Calculated properties

| Compound | Space group | Method | Result |
|---|---|---|---|
| TaNb5Se24I2 | Cccm | DFT (PBEsol) | G_VRH 7.45 GPa; VRH Young's modulus 20.13 GPa; Γ-point frequency of the computational cell's topmost phonon branch 318.5 cm⁻¹; Poisson's ratio (Hill) 0.350; speed of sound (longitudinal, polycrystalline) 2.423 km s⁻¹; polycrystalline transverse sound velocity 1.162 km s⁻¹ |
| LiMgCu12Al2 | Imm2 | PET-OMAD-S (machine-learned potential) | G_VRH 51.59 GPa; VRH Young's modulus 135.6 GPa; Γ-point frequency of the computational cell's topmost phonon branch 443.0 cm⁻¹; mixing energy relative to MgCu6Al and LiCu6Al in the P-6m2 structure 0.562 meV atom⁻¹; Poisson's ratio (Hill) 0.315; speed of sound (longitudinal, polycrystalline) 5.107 km s⁻¹ |